formula & symmetry & method & remark & energy relative to the I4mm structure [meV/atom] \\
\hline
MgPtGa & P-62m & WC & doubtful: it includes the strain energy of another functional's geometry & -87.16 \\